First-principles data

Ca2IrGe2 in P4/mbm
functional: r2SCAN meta-GGA
volume: 20.3 Å³/atom